Simulation summary

DFT (LDA) predicts that Cd-substituted perovskite BaTiO3 (1 Cd on Ba sites per 8 formula units) (stress-free, space group Amm2, pseudocubic axes a ≤ b ≤ c, single domain at 0 K and fixed strain) (remark: the same calculation in r2SCAN+rVV10 missed its lab check; a very soft mode makes the permittivity uncertain along one axis; functionals disagree over twofold along one direction; functionals give different space groups; the cell is polar, so this may be a frozen ferroelectric's response; one mode may be slightly unstable) has a smallest principal component of the static permittivity tensor of 36.2, a second-largest principal static dielectric constant of 93.8 and a max. principal static k-value of 520.
DFT (LDA) gives perovskite BaZrO3 with 1 La for Ba and 1 Li for Ba in 8 formula units (lowest arrangement found, stress-free, space group Pm, pseudocubic axes a ≤ b ≤ c, single domain at 0 K and fixed strain) (remark: the same calculation in r2SCAN+rVV10 missed its lab check; the cell is polar, so this may be a frozen ferroelectric's response) a smallest principal component of the static permittivity tensor of 39.7, a second-largest principal static dielectric constant of 47.8 and a max. principal static k-value of 61.0.
DFT-PBEsol predicts that perovskite SrZrO3 with 1 Mg for Zr and 2 La for Sr in 8 formula units (lowest arrangement found, stress-free, space group P1, pseudocubic axes a ≤ b ≤ c, single domain at 0 K and fixed strain) (remark: the same calculation in r2SCAN+rVV10 missed its lab check; the cell is polar, so this may be a frozen ferroelectric's response) has a smallest principal component of the static permittivity tensor of 31.8, a second-largest principal static dielectric constant of 32.5 and a max. principal static k-value of 36.6.
DFT-PBEsol predicts that ZnO in the rock-salt structure with Be occupying 4 of the 16 Zn sites in the cell (constant-strain, single-domain values at 0 K for one stress-free quasirandom P1 structure, pseudocubic axes ordered a ≤ b ≤ c) (remark: the same calculation in r2SCAN+rVV10 missed its lab check; the rock-salt cell is probably only metastable; the rock-salt cell is far from its ideal form; functionals give different forms of the rock-salt cell) has a smallest principal component of the static permittivity tensor of 14.8, a second-largest principal static dielectric constant of 15.5 and a max. principal static k-value of 20.7.